Computed values

At the r2SCAN level, RbKHfCl6 (I-4) shows an elastic constant C33 of 17.87 GPa, an elastic constant C44 of 4.65 GPa, a Poisson's ratio (Hill average) of 0.321 and a longitudinal speed of sound in a polycrystal of 2.452 km/s.

At the PBEsol level, Ti5CoZn4 (P4/mmm) shows an elastic constant C33 of 145.0 GPa, an elastic constant C44 of 24.24 GPa, a Poisson's ratio (Hill average) of 0.402, a longitudinal speed of sound in a polycrystal of 5.225 km/s, a transverse speed of sound in a polycrystal of 2.120 km/s and an elastic Debye temperature of 293.5 K.

According to r2SCAN, Hf3RhFe2Al3 (P-62m) has an elastic constant C33 of 184.2 GPa, an elastic constant C44 of 96.93 GPa, a Poisson's ratio (Hill average) of 0.336, a longitudinal speed of sound in a polycrystal of 4.981 km/s, a transverse speed of sound in a polycrystal of 2.476 km/s and an elastic Debye temperature of 330.0 K.

At the PBEsol level, Rh5InAl4 (P4/mmm) shows an elastic constant C33 of 288.8 GPa, an elastic constant C44 of 103.8 GPa, a Poisson's ratio (Hill average) of 0.289, a longitudinal speed of sound in a polycrystal of 6.108 km/s, a transverse speed of sound in a polycrystal of 3.328 km/s and an elastic Debye temperature of 461.2 K.

According to r2SCAN, CsAcSe2 (P63/mmc) (on the lattice of CsAcTe2) has an elastic constant C33 of 24.77 GPa, an elastic constant C44 of 4.91 GPa, a Poisson's ratio (Hill average) of 0.181, a longitudinal speed of sound in a polycrystal of 2.313 km/s, a transverse speed of sound in a polycrystal of 1.444 km/s and an elastic Debye temperature of 131.6 K.

At the r2SCAN level, Li3SbSSe3 (R3m) shows an elastic constant C33 of 13.54 GPa, an elastic constant C44 of 7.71 GPa, a Poisson's ratio (Hill average) of 0.248, a longitudinal speed of sound in a polycrystal of 2.388 km/s, a transverse speed of sound in a polycrystal of 1.383 km/s and an elastic Debye temperature of 145.1 K.

According to HSE06, Au6NiBi (P4/mmm) has an elastic constant C33 of 133.7 GPa, an elastic constant C44 of 16.20 GPa, a Poisson's ratio (Hill average) of 0.443, a longitudinal speed of sound in a polycrystal of 2.926 km/s, a transverse speed of sound in a polycrystal of 0.940 km/s and an elastic Debye temperature of 121.2 K.

According to AM05, KBaBi (P-62m) has an elastic constant C33 of 39.78 GPa, an elastic constant C44 of 13.76 GPa, a Poisson's ratio (Hill average) of 0.262, a longitudinal speed of sound in a polycrystal of 2.751 km/s, a transverse speed of sound in a polycrystal of 1.563 km/s and an elastic Debye temperature of 148.8 K.